Task: estimate the RPBE on r²SCAN geometries result for a manganese dopant on a niobium site (Mn_Nb) in hexagonal NbSi2 (niobium disilicide) (space group P6222, No. 180).
Answer: magnetic moment of Mn 1.72 μB

Q: What does RPBE on r²SCAN geometries give for manganese in an interstitial position (Mn_i) in hexagonal Ta2AlC (tantalum aluminum carbide) (space group P63/mmc, No. 194)?
A: The magnetic moment of Mn is 2.03 μB.

Q: What does RPBE on r²SCAN geometries give for Mn migration by the vacancy mechanism in Ti2CN (space group I41/amd) (an ordered alloy, on Ti's site, paired with a vacancy of Ti)?
A: The magnetic moment of Mn (at the transition state) is 2.11 μB.

Q: What does RPBE on rescaled PBEsol geometries give for the solute element Mn at the (0001)-oriented free surface of hexagonal Ru (elemental ruthenium) (space group P63/mmc, No. 194) (unreconstructed, with the A step (close-packed, with a square microfacet), on the vicinal (01-19) surface with terraces 10.5 Å wide on average, between A and B steps in turn, one Mn per 8.1 Å of step, with Mn in place of a top-layer Ru atom in the terrace's middle)?
A: The magnetic moment of Mn is 3.4 μB.

Q: What does RPBE on r²SCAN geometries give for vacancy-assisted manganese migration in cubic Sc-Al compound ScAl (space group Pm-3m, No. 221) (on Al's site, paired with a vacancy of Al)?
A: The magnetic moment of Mn (at the transition state) is 2.87 μB.

Task: estimate the optB86b-vdW on r²SCAN geometries result for Mn on Ti's site in Ti3SiC2 (space group P63/mmc) (the lowest of the inequivalent sites).
Answer: magnetic moment of Mn 1.90 μB

Q: What does RPBE on r²SCAN geometries give for a manganese dopant on a molybdenum site (Mn_Mo) in cubic Mo3Si (trimolybdenum silicide) (space group Pm-3n, No. 223)?
A: The magnetic moment of Mn is 1.78 μB.